BaZn(BO3)F (space group No. 174), vacancy on the O sublattice (VO) by r2SCAN with HSE06 band edges (remark: further charges may be stable) -> zero-phonon energy for electron capture at a centre of charge +1 2.91 eV, structural relaxation energy after a defect of charge +1 captures an electron 2.38 eV
PtSbS (space group No. 198), (100)-oriented surface, top layer SbS, then Pt by r2SCAN meta-GGA -> outward shift δz of outer S atoms with respect to mid-slab -0.09 Å, outward shift δz of outer Sb atoms with respect to mid-slab 0.09 Å
Cu2TiSe3 (space group No. 12), Cu self-interstitial (Cu_i) by r2SCAN with HSE06 band edges -> trap level Et − Ev (0/+1) 0.74 eV, trap depth Ec − Et (0/+1) 0.10 eV
rutile-type zinc(II) fluoride, O-for-F substitution (OF) by r2SCAN with HSE06 band edges (remark: further charges may be stable) -> trap level Et − Ev (−1/0) 3.26 eV, trap depth Ec − Et (−1/0) 2.90 eV
EuCu (space group No. 62), (001)-oriented surface, top layer Cu, then Eu by r2SCAN meta-GGA -> outward shift δz of outer Cu atoms with respect to mid-slab -0.34 Å
Ba3ZnRu2O9 (space group No. 194), (0001)-oriented surface, top layer a half layer of Zn, then 3 O by r2SCAN meta-GGA -> outward shift δz of outer Zn atoms with respect to mid-slab -0.59 Å
thallium bismuth disulfide (space group No. 166), vacancy on the S sublattice (VS), in the growth that favours it most by r2SCAN+rVV10 with HSE06 band edges (remark: further charges may be stable) -> defect formation energy E^f for a mid-gap Fermi level 0.89 eV
RbBSe3 (space group No. 14), vacancy on the B sublattice (VB), in the growth that favours it most by r2SCAN+rVV10 with HSE06 band edges (remark: further charges may be stable) -> defect formation energy E^f for a mid-gap Fermi level 0.98 eV